We ran PET-OMat-S (machine-learned potential) on FeCo3Ni2 [Amm2] (remark: without LO-TO splitting) and found that its highest zone-center phonon frequency is 290 cm-1.
When ZnCdTaN3 [Cm] is calculated with r2SCAN-L, the calculated smallest direct gap is 1.981 eV.
When Ba2Cu2Cd2S5 [C2/m] is calculated with PBEsol, the hole mass (harmonic mean over directions) is 0.617 m_e, the shear modulus (Hill average) is 23.92 GPa, the Young's modulus (Hill average) is 61.51 GPa, the Poisson's ratio (Hill average) is 0.285 and the longitudinal speed of sound in a polycrystal is 3.850 km/s.
We ran TASK on YIn2Ga2Sb5 [Immm] and found that its calculated band gap is 0.00 eV.
When C5FeO5 [C2/c] (P = 0.5 GPa) is calculated with r2SCAN+rVV10 (remark: doubtful), the hole mass (harmonic mean over directions) is 5.643 m_e.
When MnRhCoAl [P42/mmc] is calculated with RPA@PBEsol (remark: doubtful: it includes the strain energy of another functional's geometry), the energy relative to the F-43m order is 25.78 meV/atom.
When TiNb15 [Pm-3m] (ε_biax = +2.4% in the (110) plane) is calculated with PBEsol, the volume is 17.6 Å³/atom.
We ran r2SCAN+D3(BJ) on C3H9ISn [P2_1/m] (P = 4.5 GPa) (remark: doubtful: the cells may differ in a second way, such as a distortion that only some of them made, so their differences needn't come from the stated change) and found that its lowest optical phonon at the zone centre (negative if imaginary) is -164.7 cm⁻¹.
When GeSc2Se2Te2 [R-3m] is calculated with PBEsol, the density of states within about 0.2 eV of the Fermi level is 0.823 states/eV per atom.
We ran BEEF-vdW on manganese triiodide (MnI3) [P6_3/mcm] (parallel spins) and found that its calculated band gap is 0.00 eV.
When CeSeF [P4/nmm] (fixed CeSF cell) is calculated with vdW-DF2, the net magnetic moment is 0.33 μB/atom.
We ran r2SCAN+rVV10 on CoTeCl [P-1] (fixed CoSeCl cell) (remark: doubtful) and found that its hole mass (harmonic mean over directions) is 1.307 m_e.
When TaCo2 [Fd-3m] (FM) is calculated with r2SCAN, the density of states within about 0.2 eV of the Fermi level is 0.879 states/eV per atom, the spin polarisation near the Fermi level is 14.88 % and the largest spin moment on one atom is 1.601 μB.
When platinum monogermanide (PtGe) [P6_3/mmc] is calculated with OFR2, the density of states within about 0.2 eV of the Fermi level is 0.435 states/eV per atom and the mean Fermi velocity is 7.841 10⁵ m/s.
We ran r2SCAN on Hg2Cd3O5 [R3m] and found that its density is 7.956 g/cm³, its mean distance to the nearest neighbour is 2.213 Å, its lattice constant a is 3.635 Å, its lattice constant c is 44.79 Å and its mean distance from the O site to its 4 nearest neighbours is 2.231 Å.
We ran PBEsol on Co2IrNi [P4/mmm] and found that its density of states within about 0.2 eV of the Fermi level is 1.275 states/eV per atom, its mean Fermi velocity is 2.895 10⁵ m/s, its spin polarisation near the Fermi level is -11.24 %, its shear modulus (Hill average) is 130.0 GPa, its Young's modulus (Hill average) is 330.9 GPa and its elastic constant C11 is 366.2 GPa.
We ran PBEsol on Pt4Co4Ge [I4/mmm] (remark: doubtful) and found that its magnetocrystalline anisotropy (positive for an easy axis) is 0.284 meV/atom and its magnetocrystalline anisotropy per volume (positive for an easy axis) is 3.509 MJ/m³.
When Ag3Zn6Ga2BO12 [I222] (ε_biax = +1.5% in the (010) plane) is calculated with r2SCAN, the longest distance from Zn to its first shell of neighbours is 2.018 Å and the strain normal to the (010) plane is -2.602 %.
We ran HSE12s on In2Ga2PSb3 [R-3m] and found that its calculated band gap is 0.00 eV.
When In3Lu4Ga [P4/mmm] is calculated with r2SCAN, the formation energy is -0.53 eV/atom.
When TaNb2Si6 [P1] is calculated with vdW-DF-cx (remark: doubtful: it includes the strain energy of another functional's geometry), the energy relative to the C222 order is 0.046 meV/atom.
When Zr2NiS4 [Cm] (-4.5% uniaxial strain parallel to [010]) is calculated with SevenNet-0 (machine-learned potential), the energy relative to the unstrained cell is 10.97 meV/atom and the uniaxial stress, positive in tension is -3.957 GPa.
When W2Pt4Ni3 [C2/m] (-1.2% uniaxial strain parallel to [100]) is calculated with PET-OMat-S (machine-learned potential), the volume is 14.0 Å³/atom.
We ran r2SCAN on CaLa2IrO6 [R-3] and found that its lowest optical phonon at the zone centre (negative if imaginary) is -1100 cm⁻¹.
We ran HISS on LuAuPd4 [F-43m] and found that its volume is 17.1 Å³/atom.
When Hf4B2GeZn [P-6m2] is calculated with PET-MAD-S 1.6 (machine-learned potential), the formation energy is -0.48 eV/atom.
When Zn4Cu3 [I4/mmm] (+3% uniaxial strain parallel to [110]) is calculated with MS-PBEl, the calculated band gap is 0.00 eV.
We ran MACE-MPA-0 (machine-learned potential) on BaZrPb2O6 [P4mm] and found that its formation energy is -2.19 eV/atom.
When BaSb7O9 [P4/mmm] is calculated with HSE06, the formation energy is -0.89 eV/atom.
We ran PBEsol on CrBiS2 [C2/m] (remark: doubtful: it relaxed to a cell whose proportions differ from the given one's by over 8%) and found that its formation energy is -0.55 eV/atom.
We ran MACE-MPA-0 (machine-learned potential) on Hf2AlN [R-3m] and found that its volume is 15.7 Å³/atom.
We ran MACE-MPA-0 (machine-learned potential) on CaRh2Sn7 [I4/mmm] (remark: without LO-TO splitting) and found that its highest zone-center phonon frequency is 163 cm-1.